r²SCAN gives monoclinic MgGa₂O₂ (Cm) a volume of 12.4 Å³/atom.
r²SCAN+rVV10 predicts that monoclinic Cu₂CdSnTe₃Se (Cm) has a shear modulus of 21 GPa and a Young's modulus of 55 GPa.
diffusion Monte Carlo on cohesion (with LDA's fixed nodes, against r²SCAN) predicts that tetragonal barium diiodide (P4₂/mnm) has a correction by diffusion Monte Carlo to the cohesive energy of 0.08 eV per atom.
r²SCAN+rVV10 predicts that InTaF8 (C2) has a magnetic moment of 0.00 μB/atom.
r²SCAN+U gives NiMnO2 (Pmma) a calculated least direct gap of 2.41 eV.
r²SCAN gives orthorhombic Ta₂ON₂ (Pnma) a volume of 12.2 Å³/atom.
r²SCAN+rVV10 predicts that the trigonal MgIBr(101̄3) surface (P3m1) has a surface energy of 0.21 J/m2.
r²SCAN gives cubic GdSc₃O₆ (Ia3̄) a formation energy of -3.78 eV/atom.
r²SCAN+rVV10 predicts that AgCuSF6 (P1) has a density of 4.31 g/cm³, an energy above competing phases of 36 meV/atom, a cohesive energy of 3.36 eV/atom and a states at Fermi level of 0.08 per eV per atom.
HSE06 predicts that triclinic Mo₃O₅ (P1̄) has a formation energy of -1.74 eV/atom.
r²SCAN+rVV10 gives Sb2Te3 (Pnma) a formation energy of -0.10 eV/atom. Experiment gives Sb2Te3 (rhombohedral, R-3m) a formation enthalpy of -56.5 kJ/mol (298 K).
r²SCAN gives hexagonal Ti₂GeN (P6₃/mmc) a shear modulus of 95 GPa and a Young's modulus of 242 GPa.
derived from r²SCAN and from AFQMC on cohesion (with the RPA's size correction) predicts that magnesite (MgCO3) (R-3c) has a cohesive energy by AFQMC per volume of 0.616 eV/Å³.
r²SCAN predicts that Y2Zn2TaN5 (C2/m) has a calculated band gap of 1.45 eV.
r²SCAN predicts that tetragonal MgPdCu (P4mm) has a density of 7.46 g/cm³, an energy above competing phases of 86 meV/atom, a cohesive energy of 3.63 eV/atom and a states at Fermi level of 0.30 per eV per atom.
r²SCAN predicts that YFeScCrN4 (Cmmm) has a volume of 10.8 Å³/atom.
HSE06 gives tetragonal thallium(I) orthosilicate (I4̄) a calculated least direct gap of 3.04 eV and a calculated band gap with spin-orbit coupling of 2.88 eV.
the RPA on a second structure type (on r²SCAN's orbitals) predicts that zincblende magnesium selenide (F4̄3m) (type: rock salt) has a relative energy of the rock-salt form by the RPA of -11 meV per atom and an absolute RPA energy difference from the rock-salt form of 11 meV per atom.
HSE06 predicts that monoclinic SrMnN₂ (P2₁) has a calculated least direct gap of 1.08 eV.
r²SCAN+U predicts that rhombohedral Mn₄TiTc₃O₁₂ (R3c) has a magnetic moment of 0.00 μB/atom.
r²SCAN predicts that tetragonal Pa₂ZnC₂ (I4/mmm) has a shear modulus of 87 GPa and a Young's modulus of 220 GPa.
r²SCAN+rVV10 predicts that NiVTeS3 (P3m1) has a density of 4.96 g/cm³, an energy above competing phases of 122 meV/atom, a cohesive energy of 4.20 eV/atom and a states at Fermi level of 0.58 per eV per atom.
r²SCAN predicts that GdGaO2 (P21/m) (remark: the magnetic order is undecided) has a magnetic moment of 0.00 μB/atom.
HSE06 gives Na5ScHf2S8 (C2/m) (remark: the crystal is unstable) a width of the voltage window against Na of 0.89 V.
r²SCAN+rVV10 gives orthorhombic diantimony triselenide a shear modulus of 14 GPa and a Young's modulus of 36 GPa.
r²SCAN predicts that the tetragonal Cs₂PbCdO₄(112) surface (I4̄) has a surface energy of 0.49 J/m2.
r²SCAN+U predicts that tetragonal ZnV₄O₉ (P4/n) has a formation energy of -2.30 eV/atom.
r²SCAN gives tetragonal TaMo₄C (P4mm) a magnetic moment of 0.00 μB/atom.
r²SCAN gives NaCoMn2S4 (Pmn21) a magnetic moment of 0.75 μB/atom.
r²SCAN+rVV10 gives orthorhombic VNi₃P₃ (Pbca) (remark: the magnetic order is undecided) a magnetic moment of 0.00 μB/atom.
r²SCAN predicts that tetragonal La₂Ge (I4/mmm) has a magnetic moment of 0.15 μB/atom.
r²SCAN gives Sc2VN3 (C2/m) a shear modulus of 170 GPa and a Young's modulus of 407 GPa.